an extra C atom in amorphous TaC, mean over cells, no tunneling
functional: r²SCAN + harmonic transition-state theory
remark: not checked against measurements; the glass itself settled at a site, which makes this unsure; a cell of the glass isn't fully settled; the settled glass's own saddles weren't calculated, which makes the barrier unsure; a most stable site has a host atom moved to another place, and a lower one may have been missed; the chain of hops may not join up in DFT; exchange with the host's own atoms wasn't searched, and may be easier; for H in metallic glasses such barriers are mostly above the measured ones; a learned potential made the glass; may be off by several orders of magnitude
common logarithm of the diffusion coefficient D (m² s⁻¹) at 25 °C: -61.7
common logarithm of the diffusion coefficient D (m² s⁻¹) at 100 °C: -50.7
common logarithm of the diffusion coefficient D (m² s⁻¹) at 400 °C: -31.1

I on TaSi2(10-12), Si-terminated and precovered with 7.9 Si adatoms/nm², slab cell with a surface area of 1.53 nm²
functional: rev-vdW-DF2
remark: this method missed its lab check on clean surfaces; the surface itself rearranges
E_ads (negative if bound): -2.45 eV
change in adsorption energy relative to the clean surface (positive = weaker binding): 0.33 eV